First-principles data

With r²SCAN, we obtain for WC (space group P-6m2) (WC-type structure, in shear on (10-10) along [0001], other stresses relaxed) a smallest tungsten–carbon separation at maximum stress between atoms that were neighbours at zero strain of 2.09 Å and a maximum W–C bond length at peak stress (bonds as defined in the unstrained crystal) of 2.48 Å.
Calculations on the band of the Hf-N stretch of N bonded to two C and Hf (mixed with the torsion of CH3 bonded to N; one mode per cell) at the reacting site after the step N-H* + Hf(NMe2)4 → N-Hf(NMe2)3* + HNMe2 on amorphous Si₃N₄ with 4.3 NH₂/nm² and 4.3 NH/nm² (slab model with a cell area of 1.2 nm²) with r2SCAN+rVV10 (remark: one small patch, and a learned potential made the glass; the product may have lower forms) yield an average length of the stretching bonds of 2.070 Å and a Cartesian harmonic force constant k coupling the two atoms along their bond of 14.6 eV/Å².
Calculations on initially bare GaAs(110), after adsorbing 8.9 H per nm² (1.35 nm² cell) with r2SCAN+rVV10 (remark: this method missed its lab check on level shifts) yield a VBM of the upper half of the slab vs. vacuum of -4.98 eV and a LUMO energy of the top half of the slab with respect to the vacuum level of -3.26 eV.
Calculations on α-Ga2O3 (R-3c) with Si on 1.56% of the Ga sites (6.5×10²⁰ cm⁻³) (periodic array of neutral dopants, at the undoped r2SCAN lattice, no spin-orbit coupling) with TASK on r2SCAN geometries (remark: not checked against measurements) yield a no. of mobile electrons per dopant atom of 1.
With ωB97X-D3(BJ), we obtain for an intermediate in the gas-phase ligand metathesis Rh(CH₃)₃F₃ + Al(CH₃)₃ → Rh(CH₃)₄F₂ + Al(CH₃)₂F (doublet, whose only reacting bonds are the old Rh-F and the new Al-F) a r(Al–F) for the bond made in the reaction of 1.77 Å and a Mayer bond order of the Al–F bond formed in the reaction of 0.68.
With DD-r2SCAN, we obtain for N on Si's site next to S on Si's site in diamond cubic Si (space group Fd-3m) (net spin 0 μB at charge +1 and 1 μB at charge 0) (remark: depends on the cell's size; such values missed their lab check) an emission FWHM at 0 K for electron capture in charge state +1 of 0.05 eV and an emission FWHM at 0 K for hole capture in charge state 0 of 0.06 eV.
Calculations on Tc(Zr) in m-zirconium oxide (charge -1, spin 1, about C1 symmetry, nucleus: O with 3 Zr at 2.13 to 2.25 Å and 1 Tc at 2.22 Å, 2.22 Å from the atom with the most spin) with DD-PBE0 on HSE06 geometries yield a ¹⁷O A_iso of -5.82 MHz, an A_dip(¹⁷O) (A∥ = A_iso + 2A_dip) of -1.94 MHz, a nuclear quadrupole coupling constant of ¹⁷O of -1.51 MHz and an atomic spin population (Voronoi partitioning) of 0.028 electrons.
Calculations on a tetragonal P4mm BaTiO₃(001) ferroelectric capacitor with Pt(001) electrodes under short-circuit boundary conditions (17 cation planes thick, ending in TiO2, fcc Pt strained to fit the film, abrupt single-domain model, with Sn in place of all the outermost cations at its top interface, polarized toward the top interface, at the interface that the polarization points away from) with r2SCAN+rVV10 (remark: not checked against measurements) yield a film–electrode spacing, measured from the outermost cations to the first electrode plane of 2.18 Å, a first-layer buckling of the electrode of 0.00 Å, a Bader charge per unit area of the electrode half nearer the interface of 0.62 e/nm², an average net Bader charge of the outermost O in the film of -1.14 e and a maximum protrusion of film oxygen beyond the film's outermost cations of 0.08 Å.
Calculations on an F atom (bonded to C, and to Ti of the surface; one of 2 alike) of intact adsorbed CF2 on clean TiN(100) surface (surface coverage 0.86 nm⁻²) with RPBE ΔSCF on r2SCAN+rVV10 geometries (remark: its lab check passed, but had no case like this) yield a binding energy of the F 1s photoemission line (zero at the Fermi level, calibrated using one measured line) of 686.28 eV.
Calculations on an O atom (bonded to 2 In and 1 Zn; 3.24 Å from the defect) at an O vacancy holding one H (charge -1; as H on metal; the missing O was bonded to 3 In; nearest metals In at 2.1 Å, In at 2.6 Å, In at 2.6 Å, Ga at 2.6 Å and Ga at 3.1 Å) in amorphous In-Ga-Zn-O (In:Ga:Zn = 2:1:3) with LAK on r2SCAN geometries (remark: such values missed their lab check; a learned potential made the glass; the structure isn't a minimum in HSE06; it may ionize in a larger cell; metals trap two of the electrons, and in HSE06 such forms are almost never as stable as charge +1) yield an oxygen-17 quadrupolar coupling C_Q of 3.99 MHz.
With r2SCAN + Kubo-Greenwood on PBEsol geometries, we obtain for amorphous Ru₅₄Si₃₆O₁₀ (a-Ru₅₄Si₃₆O₁₀) (static configuration from a melt quench) (remark: this method missed its lab check on glasses; its elements have begun to separate, so it may depend on the cell's size; a learned potential made the glass) a residual electrical resistivity of 259 μΩ-cm.
With PBEsol on HSE06 geometries, we obtain for Cu(Si) in 3C-carborundum (3C polytype, charge -2, spin 1/2, about C1 symmetry, nucleus: C with 3 Si at 1.80 to 1.82 Å and 1 Cu at 2.04 Å, 2.04 Å from the atom with the most spin) a ¹³C Fermi contact term a of 10.9 MHz, a dipolar ¹³C hyperfine coupling constant T (A∥ = a_iso + 2T) of 8.00 MHz and an atomic spin population (Voronoi partitioning) of 0.088 electrons.
Calculations on Cu on B's site in BN (space group F-43m) (charge 0, spin 1, about C2v symmetry) with r2SCAN on HSE06 geometries yield a total boron spin population of 0.00 electrons, a total copper spin population of 0.75 electrons and a total nitrogen spin population of 1.24 electrons.
Calculations on the band of the O-H stretch of hydrogen-bonded OH bonded to In and Zn (mixed with the O-H stretch of hydrogen-bonded OH bonded to two Zn; one mode per cell) at the reacting site before the step O-H* + O-SiH2(NEt2)* → (O)2SiH2* + HNEt2 (earlier: SiH2(NEt2)2 binds at O-H and loses NEt2 as HNEt2) on a-InGaZnO₄ (6.9 OH/nm²) (slab model with a cell area of 1.2 nm²) with r2SCAN+rVV10 (remark: not checked against measurements; one small patch, and a learned potential made the glass) yield an IR intensity per cell with the field normal to the surface of 1.4 km/mol.
With G0W0@ωB97X-D3(BJ)//ωB97X-D3(BJ), we obtain for gaseous InCl(AsH3) (name: (arsine)chloroindium) an electron binding energy of occupied level 1, numbered downward from the highest with degenerate levels taken together of 9.0 eV.
With r2SCAN+rVV10, we obtain for a gain peak (mostly the bend of CH bonded to two C and Hf; the 2nd highest in wavenumber of 4 such) in the infrared difference spectrum (after less before, reacting groups only, field normal to the surface, 20 cm-1 line width) of the step O-H* + HfCp2Cl2 → O-Hf(C5H5)2Cl* + HCl on hydroxylated (-111) surface of monoclinic HfO₂ with 2.3 terminal OH/nm² and 2.3 bridging OH/nm² (slab model with a cell area of 1.3 nm²) (remark: such values missed their lab check in r2SCAN+rVV10; other bonds also changed, which the equation doesn't show; the product may have lower forms) a harmonic frequency ω of 1102 cm⁻¹.
Calculations on NH₃(ads) → NH₂(ads) + H(ads) on Me-amd-precovered (1.9 nm⁻²) Ru(0001) (1.59 nm² cell, Me-amd: N,N'-dimethylacetamidinate) with harmonic transition-state theory on RPBE//rev-vdW-DF2 (remark: any barrier to entering the layer is left out) yield a log10(reaction probability per collision from the gas) at 300 °C, site blocking by the layer ignored of -10.8.
Calculations on a recoil event initiated on the tungsten sublattice of WSe₂ (tungsten(IV) selenide) (2H polytype, coordination 6 to Se, 150-atom box at 0 K, r2SCAN+rVV10-relaxed lattice, recoil direction about 3° from [-1010], 38° away from a neighbour bond, impact parameter 1.6 Å relative to the W atom 2.9 Å ahead, single 42.8 eV recoil trajectory) with r2SCAN molecular dynamics yield a recoil atom displacement after 98.83 fs of 2.92 Å, a recoil atom displacement after 140.91 fs of 3.59 Å, a recoil atom displacement after 210.98 fs of 4.00 Å, a recoil atom displacement after 316.95 fs of 4.04 Å, a recoil atom displacement after 474.49 fs of 3.38 Å and a recoil atom displacement after 705.81 fs of 3.26 Å.
Calculations on B on Ge's site next to interstitial O in diamond-cubic Ge (space group Fd-3m) (at the measured lattice, charge -1, C1 but nearly Cs symmetry, local vibrational mode: the 3rd highest of 5, mainly a stretch of Ge-B) with r²SCAN yield a harmonic frequency ω of 541 cm⁻¹, a harmonic vibrational frequency (64-site supercell, single k-point) of 545 cm⁻¹, a harmonic wavenumber ν̃ after ¹¹B → ¹⁰B isotope substitution of the defect boron atom of 565 cm⁻¹ and a harmonic LVM frequency with the defect's ¹⁶O replaced by ¹⁸O of 540 cm⁻¹.
Calculations on N on O's site next to Y on Zr's site in HfZrO4 (space group Pc) (polar orthorhombic phase, Hf and Zr in alternate (001) planes, charge +1, spin 1/2, on the O site with 2 Hf and 1 Zr at a mean 2.11 Å, about C1 symmetry, nucleus: Zr with 7 O at 1.99 to 2.26 Å, 2.99 Å from the atom with the most spin) with PBEsol on HSE06 geometries yield a quadrupolar coupling constant of ⁹¹Zr of -34.6 MHz and an atomic spin population (Voronoi partitioning) of 0.004 electrons.
Calculations on the reaction Cu(P(CH3)3)Cp(g) + 1/3 NH3(g) → Cu(s) + CpH(g) + P(CH3)3(g) + 1/6 N2(g) with ωB97M-V with measured sublimation enthalpies (remark: this method missed its lab check) yield an enthalpy change of the reaction at 298 K of -0.05 eV.
With harmonic transition-state theory on r2SCAN+rVV10//rev-vdW-DF2, we obtain for Al(CH₃)₂Cl* → Al(CH₃)₂* + Cl* on the Al-terminated Al₃Ta(110) surface with 8.6 CH₃O/nm² preadsorbed (periodic surface cell of 1.4 square nanometres) (remark: the same calculation in rev-vdW-DF2 missed its lab check on clean surfaces' barriers; an adsorbed state may be short-lived; the layer has a lower arrangement that the search missed; the saddle has no imaginary mode on a rigid slab; the surface itself rearranges; the layer rearranges into a higher form than its reference, and a lower one may exist; may be too fast, as any rise to the separated fragments isn't counted) a log10 of the rate constant of the forward reaction in s⁻¹ at 200 °C of -12.7, a log10 of the rate constant of the forward reaction in s⁻¹ at 300 °C of -8.9 and a log10 of the rate constant of the forward reaction in s⁻¹ at 400 °C of -6.2.
With HSE06 on r2SCAN geometries, we obtain for a recoil event initiated on the silicon sublattice of SiO₂ (silicon dioxide) (α-quartz lattice, CN = 4 (O), N_atoms = 180, T = 0 K, angle of recoil to [11-20] ≈ 3°, to an outward bond vector = 56°, impact parameter b = 0.3 Å for Si at 4.9 Å along the recoil direction, E_PKA = 35.7 eV, single run) (remark: not checked against measurements) an excess potential energy ΔE_pot over the pristine lattice at the trajectory's highest-energy snapshot of 29.26 eV.
Calculations on a Ga atom (bonded to 5 O; to 6 O without the defect; 2.21 Å from the defect) at an O vacancy holding two H (charge +2; as one H on metal and a hydroxyl; the missing O was bonded to 3 In and 1 Ga; nearest metals In at 2.1 Å, Ga at 2.2 Å, In at 2.2 Å, In at 2.5 Å and In at 3.4 Å) in amorphous In-Ga oxide (In:Ga = 3:1) with LAK on r2SCAN geometries (remark: such values missed their lab check; a learned potential made the glass) yield a C_Q (e²qQ/h) of ⁷¹Ga of -15.3 MHz.